Ga2Al3Sb4As in R3m, (11-20) surface, 8.7 Å film / PBE / mean distance to the nearest neighbour: 2.617 Å / distance between the film's outermost nuclei: 7.302 Å / shortest distance between two atoms: 2.448 Å
trigonal Te in P3121, neutral point defect V_{Te}, 27-atom cell / PBE+D4 / theoretical gap between filled and empty levels: 0.000 eV
K1 La1 Nb2 O6 in P4/mmm / PBEsol / density of states within about 0.4 eV of the Fermi level: 0.297 states/eV per atom
ordered Zr0.5Ti0.5H2 in C2/m, neutral point defect C_{i}, 24-atom cell / PBEsol / density of states within about 0.4 eV of the Fermi level: 0.355 states/eV per atom
A-type Y2O3 (11-20) in P-3m1, 7.3 Å film / PBEsol (remark: doubtful: it includes the strain energy of another functional's geometry) / surface energy: 1.49 J/m² [measured: Y2O3 (cubic, Ia-3): mean surface energy = 1.66 J/m² (surface enthalpy)]
Ge3 Hf2 N8 Si1 in Pm / PET-MAD-S 1.6 (machine-learned potential) / formation energy: -0.78 eV per atom
ordered Cd0.5Zn0.5Te in P-4m2 / revPBE+D3(BJ) / theoretical widest gap near the Fermi level: 1.038 eV / theoretical gap between filled and empty levels: 1.038 eV
Ca1 Cu1 P1 in P63/mmc, point defect Au_{Cu}, 1 in 8 / vdW-DF2 (remark: doubtful: it includes the strain energy of another functional's geometry) / substitution energy: 0.27 eV